First-principles data

According to DFT-r2SCAN, the neutral Bi_Mg defect (site 3 of 5) in Mg14InBi intermetallic (P4/mmm) (supercell of 32 atoms) has an average outward displacement of the defect's nearest neighbors of 0.061 angstrom and a greatest distance moved by any host atom of 0.189 angstrom.
At the r2SCAN+rVV10 level, the neutral Pt_Se defect (site 2 of 2) in Pt3TeSSe4 (P3) (supercell of 27 atoms) shows an average outward displacement of the defect's nearest neighbors of -0.147 angstrom and a greatest distance moved by any host atom of 0.411 angstrom.
According to DFT-r2SCAN, the neutral Va_Cd defect in Pb2CdTe3 (lead cadmium telluride) (P-3m1) (supercell of 24 atoms) has an average outward displacement of the defect's nearest neighbors of 0.065 angstrom and a greatest distance moved by any host atom of 0.153 angstrom.
At the DFT-PBEsol level, a neutral Ga vacancy (site 5 of 5) in Y2PdGa7 (P4mm) (30-atom cell) shows an average outward displacement of the defect's nearest neighbors of -0.201 angstrom and a greatest distance moved by any host atom of 0.677 angstrom.
At the DFT-r2SCAN level, the neutral Au_In defect in Au8CuIn2 intermetallic (Immm) (supercell of 33 atoms) shows an average outward displacement of the defect's nearest neighbors of -0.026 angstrom and a greatest distance moved by any host atom of 0.311 angstrom.
At the DFT-r2SCAN level, the neutral Va_Au defect in CaAu2Si2 (calcium gold silicide) (I4/mmm) (supercell of 25 atoms) shows an average outward displacement of the defect's nearest neighbors of 0.041 angstrom and a greatest distance moved by any host atom of 0.163 angstrom.
At the DFT-r2SCAN level, a neutral Au vacancy (site 2 of 5) in Au12AgZn3 (P4/mmm) (32-atom cell) shows an average outward displacement of the defect's nearest neighbors of -0.061 angstrom and a greatest distance moved by any host atom of 0.100 angstrom.
At the r2SCAN+D3(BJ) level, the neutral Te_Se defect (site 1 of 5) in ordered In0.125Ga0.875Te0.375Se0.625 (P3m1) (supercell of 48 atoms) shows an average outward displacement of the defect's nearest neighbors of 0.098 angstrom and a greatest distance moved by any host atom of 0.100 angstrom.